Simulation summary

NaBa₃Ta₂O₉ (P3̄m1)
functional: PBEsol
formation energy per atom: -2.81 eV atom⁻¹